When the gas-phase abstraction MoHCp(CO)3 + CH3 → MoCp(CO)3 + CH4 is calculated with ωB97X-D3(BJ), the Hirshfeld stockholder charge on the first product's molybdenum atom is 0.32 e, the C–H internuclear separation for the new bond in the second-listed product is 1.10 angstrom, the BO_Mayer(C–H) of the new bond in product 2 is 1.00 and the net charge on C in the second product from Hirshfeld population analysis is -0.17 e. We ran ωB97X-D3(BJ) on the gas-phase abstraction MoCp2Cl2 + H → MoCp2Cl + HCl and found that its Hirshfeld stockholder charge on the first product's molybdenum atom is 0.41 e, its H–Cl internuclear separation for the new bond in the second-listed product is 1.28 angstrom and its BO_Mayer(H–Cl) of the new bond in product 2 is 0.99. We ran ωB97X-D3(BJ) on the gas-phase abstraction MoF6 + GeH3 → MoF5 + GeH3F and found that its Hirshfeld stockholder charge on the first product's molybdenum atom is 1.08 e, its Ge–F internuclear separation for the new bond in the second-listed product is 1.75 angstrom, its BO_Mayer(Ge–F) of the new bond in product 2 is 0.92 and its net charge on Ge in the second product from Hirshfeld population analysis is 0.41 e.